Calculated properties

With r2SCAN ΔSCF on r2SCAN+rVV10 geometries, we obtain for a Ta atom (in Cl4Ta; bonded to 4 Cl, and to 4 Cu of the surface) of the adsorbed product of the step TaCl5 → TaCl4* + Cl* on uncovered (111) face of copper (surface concentration Γ = 1.14 nm⁻²) (remark: not checked against measurements; the product may have lower forms; less sure for a transition metal in a compound) a core-level Ta 4f7/2 binding-energy shift (relative to Ta bonded to 5 Cl in gaseous TaCl5, after adding the adsorbate-free surface's work function) of -4.60 eV, an initial-state part of the Ta 4f7/2 shift (relative to Ta bonded to 5 Cl in gaseous TaCl5, after adding the adsorbate-free surface's work function) of -1.34 eV and a final-state (screening) part of the Ta 4f7/2 shift (relative to Ta bonded to 5 Cl in gaseous TaCl5, after adding the adsorbate-free surface's work function) of -3.26 eV. Calculations on the Si-for-C substitution in the near-interface region of the SiO2/4H-SiC(1-100) stack (4-fold Si-coordinated site in 4H-SiC, 5.6 Å away from interface 2) with TASK (remark: one site in one model; one charge is only metastable; the same calculation in HSE06 missed its lab check) yield a transition level above valence band of 4H-SiC (+2/+1) of -0.35 eV.